First-principles data

Ru$_2$SrGeP (space group No. 107), 99Ru Mössbauer parameters | r²SCAN | Ru Mössbauer isomer shift with respect to ruthenium metal: -0.46 mm/s | signed quadrupole coupling constant (QCC) of Ru: 0.40 mm/s | V$_{zz}$ at the Ru nucleus: 5.13 ×10²¹ V/m² | electric field gradient asymmetry η at the ruthenium nucleus: 0.21
PtRh$_9$Ru$_2$ (space group No. 123), 99Ru Mössbauer parameters | r²SCAN | Ru Mössbauer isomer shift with respect to ruthenium metal: -0.08 mm/s | signed quadrupole coupling constant (QCC) of Ru: -0.06 mm/s | V$_{zz}$ at the Ru nucleus: -0.71 ×10²¹ V/m² | electric field gradient asymmetry η at the ruthenium nucleus: 0.00
Ru$_2$La$_3$Ge$_7$ (space group No. 65), 99Ru Mössbauer parameters | r²SCAN | Ru Mössbauer isomer shift with respect to ruthenium metal: -0.32 mm/s | signed quadrupole coupling constant (QCC) of Ru: -0.14 mm/s | V$_{zz}$ at the Ru nucleus: -1.78 ×10²¹ V/m² | electric field gradient asymmetry η at the ruthenium nucleus: 0.71
12H-Ru$_2$Mn$_2$Ba$_6$Na$_2$O$_{17}$, 99Ru Mössbauer parameters | r²SCAN | Ru Mössbauer isomer shift with respect to ruthenium metal: 0.09 mm/s | signed quadrupole coupling constant (QCC) of Ru: -0.11 mm/s | V$_{zz}$ at the Ru nucleus: -1.48 ×10²¹ V/m² | electric field gradient asymmetry η at the ruthenium nucleus: 0.02